Simulation summary

Crystal; Symmetry; Case; Method; Remark; Result
tetragonal Ti2TaIr (110); P4/mmm; 4.4 Å film; DFT (PBEsol); -; WF 4.3 eV
YCuSe2; P3m1; (11-20) surface, 4.0 Å film; N12-SX; -; VBM depth below vacuum 5.6 eV
tetragonal YInAl2N4; I-4; neutral H interstitial, 40-atom cell; TM; -; "theoretical width of the largest electronic gap close to EF 1.776 eV; theoretical gap between the highest occupied and lowest unoccupied levels 0.000 eV"
tetragonal Nb4Pt5Sn5; I-4; neutral Nb-on-Sn antisite (4-fold site), 28-atom cell, from the pure elements; r2SCAN meta-GGA; -; formation energy E_f 2.9 eV
monoclinic InGa2AsSb2 (010); Cm; 6.5 Å film; HSE06 hybrid DFT; -; theoretical electronic band gap 0.7 eV
WMoSTe3; P3m1; P substituting for S (next to 3 Mo), 1 in 6; r²SCAN+rVV10; doubtful; "net spin magnetisation per cell 0.440 μ_B; max. atomic spin moment ms 0.099 μ_B"
rhombohedral Sc4Pd2AgIn; R-3m; neutral Sc-on-In antisite, 32-atom cell; OFR2; doubtful: the average over energy may be far from the value at the Fermi level itself, and can even change the other way; average DOS within approximately ±0.4 eV of the Fermi level 0.860 states/eV per atom
Y3GaSe2; Immm; (010) surface, 14.4 Å film; optPBE-vdW; -; average DOS within approximately ±0.2 eV of the Fermi level 0.296 states/eV per atom
tetragonal Ti2VSn (110); P4/mmm; 11.7 Å film; r2SCAN meta-GGA; -; average DOS within approximately ±0.2 eV of the Fermi level 1.025 states/eV per atom
tetragonal Ru2PtGa4; I4/mmm; Cu-for-Pt substitution, 1 in 4; r²SCAN+rVV10; -; average DOS within approximately ±0.4 eV of the Fermi level 0.348 states/eV per atom
cubic ordered NaCdAs0.75P0.25; P-43m; -; LC-ωPBE; -; theoretical electronic band gap 4.7 eV
cubic PoSe3; Im-3m; -; WC; -; "average DOS within approximately ±0.4 eV of the Fermi level 0.617 states/eV per atom; maximum zone-centre phonon frequency ω_max of the modelled cell 163.2 1/cm"
monoclinic ordered Sr2Al0.5Ga0.5Te4; Pm; -; WC; -; average DOS within approximately ±0.4 eV of the Fermi level 0.096 states/eV per atom
orthorhombic GeSbTe; Pnna; -; rVV10; doubtful: the gap is so narrow that the bands may be inverted; mh* (harmonic average over directions) 0.323 mₑ
rhombohedral ZnPbF6 (10-10); R-3; 7.6 Å film; HSE06 hybrid DFT; -; theoretical minimum vertical band gap 2.285 eV
triclinic MgPd2Al2; P-1; -; MACE-MPA-0 (machine-learned potential); -; average volume per atom 16 Å^3/atom
monoclinic Pb3SSe2; P21/m; -; HSE06 hybrid DFT; -; "lattice parameter a 7.473 angstrom; cell length b 4.313 angstrom; c lattice constant 10.57 angstrom; density 7.911 g/cm³; average nearest-neighbor distance ⟨dNN⟩ 3.026 angstrom; lattice parameter β (conventional cell) 90.00 °"
V3Mo5; P4/mmm; Ti substituting for V (site 1 of 2), 1 in 12; PET-MAD-S 1.6 (machine-learned potential); -; substitutional energy 0.0 eV
L12 Ni3Fe; Pm-3m; Ti-for-Ni substitution, 1 in 24; DFT (PBEsol); doubtful; "average DOS within approximately ±0.4 eV of the Fermi level 0.899 states/eV per atom; degree of spin polarisation around EF -55.99 %; net spin magnetisation per cell 35.49 μ_B; max. atomic spin moment ms 2.861 μ_B"
rhombohedral ordered Ga0.5Al0.5P (11-20); R-3m; 9.6 Å film; MACE-MPA-0 (machine-learned potential); -; γ_surf 0.8 J/m2
Hf3Ti2In; -; (010)-oriented film, about 13 Å thick ({110} on the underlying tetragonal axes); DFT (PBEsol); -; average DOS within approximately ±0.2 eV of the Fermi level 1.571 states/eV per atom
orthorhombic RhAuCu14; Amm2; -; vdW-DF-C09; -; average DOS within approximately ±0.4 eV of the Fermi level 0.383 states/eV per atom
Na4Ag2PSb; Amm2; S substituting for Sb, 1 in 4; TM; doubtful: it includes the strain energy of another functional's geometry; substitutional energy -0.6 eV
monoclinic RuNi4Al5 (100); C2/m; 5.9 Å film; HSE06 hybrid DFT; -; theoretical electronic band gap 0.0 eV